| Crystal | Symmetry | Case | Method | Remark | Average electron effective mass [m_e] |
|---|---|---|---|---|---|
| Cu2GaBSe4 | I-4 | - | optB88-vdW | - | 0.12 |
| AlIn2GaS2Se4 | P1 | - | DFT (PBEsol) | - | 0.16 |
| Sc2VPO8 | I-4m2 | - | DFT-LDA | - | 1.50 |
| NaAgC2 | P4/mmm | - | DFT (PBEsol) | - | 0.34 |
| Rb4Au2HCl | P2/m | - | HISS | - | 0.49 |
| CsRbAuP | P21/m | - | DFT (r2SCAN) | - | 0.41 |
| SnGeSi2O8 | Immm | - | MS0 | - | 0.31 |
| ScSbO4 | Cmmm | - | DFT-LDA | - | 0.36 |
| RbMgInF4 | I4mm | - | TASK | - | 0.64 |
| InBiS4 | P2/c | - | rSCAN | doubtful: the gap is so narrow that the bands may be inverted | 0.27 |
| CsLi2ScBr6 | R-3 | - | r²SCAN+D3(BJ) | doubtful | 3.35 |
| Ba4S3O | C2/m | - | DFT (PBEsol) | - | 0.55 |
| Ca4SeSF4 | Cmmm | - | r²SCAN+SOC | - | 0.66 |
| Mg2CdSnS4 | R3m | - | DFT (r2SCAN) | - | 0.33 |
| CsRb2BiF6 | R3 | - | PBEsol+D3 | - | 2.06 |
| Na3Sr3AsSb2 | P-62m | - | rVV10 | - | 0.11 |
| NaZnTeH | R-3m | - | DFT (r2SCAN) | - | 0.31 |
| CdAsSe3 | R-3 | - | HSE06+D3(BJ) | - | 0.20 |
| AlVO4 | Cmcm | - | r²SCAN+rVV10 | doubtful | 2.37 |
| TiAsPS6 | R3 | - | DFT-LDA | - | 1.60 |
| K2GaF5 | P4/mmm | - | DFT (PBEsol) | - | 0.60 |
| Pb3Cl3I2Br | R3 | - | r²SCAN+rVV10 | - | 0.44 |
| AuAlS2 | Pccm | - | r²SCAN+D4 | - | 0.37 |
| YSc2In3Se6 | C2/m | - | DFT (r2SCAN) | doubtful | 0.78 |
| AlPS2TeSe | P1 | 1:1 superlattice | mTASK | - | 0.79 |
| CsZnTlH4 | I4mm | - | DFT (PBEsol) | - | 0.56 |
| Ba2Mg2Se3S | Pmm2 | - | DFT (PBEsol) | - | 0.49 |
| HfPt2S3Se3 | P3m1 | - | r²SCAN+D3(BJ) | - | 0.42 |
| Cd2HgZnTe4 | P3m1 | - | DFT (PBEsol) | doubtful: the gap is so narrow that the bands may be inverted | 0.03 |
| KAcSnPbSe4 | I-4m2 | - | DFT (r2SCAN) | - | 0.15 |
| Ba5Sb2P2 | Cc | - | DFT (r2SCAN) | doubtful | 1.43 |
| BaSnWO6 | P312 | - | r²SCAN+D3(BJ)-ATM | - | 0.73 |